We ran RPBE on orthorhombic IrSi [Pnma] (structure type MnP, lattice parameters b < a < c, [010] tensile test under uniaxial stress conditions) (remark: past the first instability in r2SCAN) and found that its true tensile stress (at 30% tensile strain) is 18.4 GPa.

When Sc- and P-codoped o-Hf0.5Zr0.5O2 (Pca2₁), Sc at 9.38% and P at 9.38% of the cation sublattice (fully relaxed, single Hf13Zr13Sc3P3O64 SQS) is calculated with HSE06 (remark: not checked against measurements), the mean optical permittivity is 4.33.

We ran r2SCAN+rVV10 on the etch step (*Si)SiBr3 + HBr(g) → *SiH + SiBr4(g) (HBr breaking the last Si-Si back bond) on Si(111) with a single hydrogen atom chemisorbed on each first-layer silicon atom (lateral cell size: 1.15 nm²) (remark: not checked against measurements) and found that its adsorption energy before reaction (negative if bound) is -0.22 eV and its reaction energy (from the separated reactants to the separated products) is -0.41 eV.

We ran HSE06+D3(BJ)//r2SCAN+rVV10 on a 2-atom Nb cluster on monolayer WS2 (unreacted with the surface) (remark: the same calculation in r2SCAN+rVV10 missed its lab check) and found that its energy of the heaped or upright form less the flat-lying form is 1.24 eV.

When an In atom (bonded to 6 O; 2.30 Å from the defect) at an O vacancy with one H 4.2 Å away (charge +1; as H on metal; the missing O was bonded to 3 In and 1 Zn; the metals nearest to the vacant site are In at 2.0 Å, In at 2.3 Å, In at 2.5 Å, Zn at 2.6 Å and Zn at 2.6 Å) in amorphous In-Zn-O with In:Zn = 1:1 is calculated with HSE06 on r2SCAN geometries (remark: such values missed their lab check, which had only other elements; a learned potential made the glass; the sign means little, as η is near 1), the quadrupole coupling C_Q of ¹¹⁵In is 159 MHz.

When an O vacancy close to the o-HfO2(100)/a-SiO2 heterointerface (depth 0.4 Å in o-HfO2 (from interface 2), 2-fold Hf-coordinated site) is calculated with r2SCAN (remark: one site in one model; shallow levels aren't counted), the stable charge with the Fermi level at the VBM of orthorhombic HfO2 is 2 e and the stable charge with the Fermi level at the CBM of orthorhombic HfO2 is -2 e.

When an Ag_i center in cubic CdS [F-43m] (at the chemical-potential limit giving the lowest formation energy, Δμ(Ag) = 0 eV (elemental reference)) is calculated with r2SCAN with HSE06 band edges (remark: a lower state may be missing; not checked against measurements), the formation energy with Fermi level at valence band top (charge +1) is -0.35 eV and the formation energy with Fermi level in mid gap is 0.70 eV.

When gaseous MoMe6 (name: hexamethylmolybdenum) is calculated with G0W0@ωB97X-D3(BJ)//ωB97X-D3(BJ) (remark: not checked against measurements), the binding energy of occupied level 1 (counted from the highest, with levels of like energy grouped) is 8.8 eV, the binding energy of occupied level 2 (counted from the highest, with levels of like energy grouped) is 9.4 eV, the binding energy of occupied level 3 (counted from the highest, with levels of like energy grouped) is 10.4 eV, the binding energy of occupied level 4 (counted from the highest, with levels of like energy grouped) is 11.1 eV, the binding energy of occupied level 5 (counted from the highest, with levels of like energy grouped) is 12.5 eV and the binding energy of occupied level 6 (counted from the highest, with levels of like energy grouped) is 13.7 eV.